Q: What does HISS give for O vacancy close to the GaN(0001)/Al$_2$O$_3$ interface (4.8 Å into the amorphous Al2O3 from interface 1, the Ga face, (0001), of GaN against Al2O3) (remark: one site in one model; a metastable level in HSE06; a lower state of another sort isn't counted; a lower structure may be missing; the same calculation in HSE06 missed its lab check)?
A: The +2/+1 trap level above the GaN valence band edge is 3.15 eV.

Q: What does TASK give for an N dangling bond (backed by two Si) with Se in place of the N near the interface of Si$_3$N$_4$ on the polar faces of GaN (5.4 Å into the amorphous Si3N4 from interface 1, the Ga face, (0001), of GaN against Si3N4) (remark: one site in one model; a metastable level in HSE06; the same calculation in HSE06 missed its lab check)?
A: The +1/0 trap level above the GaN valence band edge is 0.60 eV.

Task: estimate the HISS result for N vacancy close to the GaN(1$\bar{1}$00)/SiO$_2$ interface (0.5 Å into the GaN from interface 1, at a site bonded to 3 Ga + 1 Si) (remark: one site in one model; includes a wider rearrangement of the stack; the carrier is trapped on other atoms nearby; the same calculation in HSE06 missed its lab check).
Answer: +1/0 trap level above the GaN valence band edge 3.34 eV and 0/-1 trap level above the GaN valence band edge 3.63 eV